Calculated properties

According to BLYP, ZnGeS3 (space group R-3) (remark: doubtful: it includes the strain energy of another functional's geometry) has a formation energy from the elements of -0.25 eV per atom.

According to PBEsol, Sr2Ag4AlPbGe2 (space group C2) has a vL (polycrystal) of 3.702 km s⁻¹, a transverse acoustic velocity vT in polycrystalline form of 1.927 km s⁻¹ and a Debye temperature derived from elastic moduli of 228.3 K.